Simulation summary

Q: What does WC give for δ-Pd2Al3?
A: The atomic volume is 16 Å^3/atom.